Calculated properties

At the PBEsol on HSE06 geometries level, a complex of W substituting for Hf and Zr substituting for Hf (WHf–ZrHf) in baddeleyite-type HfO₂ (charge 0, spin 1, about C1 symmetry, nucleus: Hf with 7 O at 2.05 to 2.24 Å, 3.42 Å from the atom with the most spin) (remark: hardly checked against measurements for such a metal; the isotropic part lacks core polarization) shows an isotropic ¹⁷⁷Hf hyperfine coupling a of 6.74 MHz and an axial ¹⁷⁷Hf hyperfine coupling b (A∥ = a + 2b) of 0.19 MHz.
According to HSE06, a complex of La substituting for Hf and an O monovacancy (LaHf–VO) in hafnon (HfSiO₄) (charge +2, spin 1/2, about C1 symmetry, nucleus: Hf with 8 O at 2.04 to 2.29 Å, 2.1 Å from the atom with the most spin) (remark: the defect's images may have set the spin's place; the isotropic part lacks core polarization) has an isotropic ¹⁷⁷Hf hyperfine coupling a of -18.1 MHz and an axial ¹⁷⁷Hf hyperfine coupling b (A∥ = a + 2b) of -0.61 MHz.